Calculated properties

* cubic boron arsenide: r2SCAN with independent particles and G0W0's gap, at 589 nm birefringence Δn at 589 nm for a photon energy below the direct gap 0.000, refractive index at 589 nm (for photon energies below the direct gap) 3.01
* Ti3O3N2 in No. 63: r2SCAN with independent particles and G0W0's gap, at 589 nm birefringence Δn at 589 nm for a photon energy below the direct gap 0.387, refractive index at 589 nm (for photon energies below the direct gap) 2.77
* AlNbO3 in P-6m2: r2SCAN+rVV10 with independent particles and HSE06's gap, at 589 nm birefringence Δn at 589 nm for a photon energy below the direct gap 1.274, refractive index at 589 nm (for photon energies below the direct gap) 2.97
* Na2BaS4 in No. 140: r2SCAN+rVV10 with independent particles and HSE06's gap, at 589 nm birefringence Δn at 589 nm for a photon energy below the direct gap 0.219, refractive index at 589 nm (for photon energies below the direct gap) 2.13
* anti-bixbyite magnesium nitride: r2SCAN with independent particles and G0W0's gap, at 589 nm birefringence Δn at 589 nm for a photon energy below the direct gap 0.000, refractive index at 589 nm (for photon energies below the direct gap) 2.15
* BaPrAuS3 in No. 63: r2SCAN+rVV10 with independent particles and HSE06's gap, at 589 nm (remark: 4f levels left out) birefringence Δn at 589 nm for a photon energy below the direct gap 0.093, refractive index at 589 nm (for photon energies below the direct gap) 2.76
* aluminum antimonate in No. 109: r2SCAN with independent particles and G0W0's gap, at 589 nm birefringence Δn at 589 nm for a photon energy below the direct gap 0.081, refractive index at 589 nm (for photon energies below the direct gap) 1.83
* Mg2Zn3(Br3)2(OH)8 in No. 2: r2SCAN+rVV10 with independent particles and HSE06's gap, at 589 nm birefringence Δn at 589 nm for a photon energy below the direct gap 2.352, refractive index at 589 nm (for photon energies below the direct gap) 2.71
* orthorhombic indium monosulfide in No. 58: r2SCAN with independent particles and HSE06's gap, at 589 nm birefringence Δn at 589 nm for a photon energy below the direct gap 0.558, refractive index at 589 nm (for photon energies below the direct gap) 3.26
* Ag2WO4 in Pnnm: r2SCAN with independent particles and HSE06's gap, at 589 nm birefringence Δn at 589 nm for a photon energy below the direct gap 0.104, refractive index at 589 nm (for photon energies below the direct gap) 2.26
* Hg2MoO4 in P21/c: r2SCAN with independent particles and HSE06's gap, at 589 nm birefringence Δn at 589 nm for a photon energy below the direct gap 0.274, refractive index at 589 nm (for photon energies below the direct gap) 2.22
* NaCl-type rubidium hydride: r2SCAN with independent particles and HSE06's gap, at 589 nm birefringence Δn at 589 nm for a photon energy below the direct gap 0.000, refractive index at 589 nm (for photon energies below the direct gap) 1.65
* Sr2AuO3 in No. 12: r2SCAN with independent particles and HSE06's gap, at 589 nm birefringence Δn at 589 nm for a photon energy below the direct gap 1.720, refractive index at 589 nm (for photon energies below the direct gap) 2.95
* DyHS in No. 187: r2SCAN+rVV10 with independent particles and HSE06's gap, at 589 nm (remark: 4f levels left out) birefringence Δn at 589 nm for a photon energy below the direct gap 0.060, refractive index at 589 nm (for photon energies below the direct gap) 2.76